Simulation summary

[r²SCAN+rVV10] P-4m2 Si3Ge(112) [diamond structure (110)]/P-4m2 Ga2AsP(100) [zincblende (110)] heterointerface, fit 2 (remark: not checked against measurements): VBO (Si3Ge relative to Ga2AsP) = 0.26 eV, CBO (Si3Ge relative to Ga2AsP) = -0.67 eV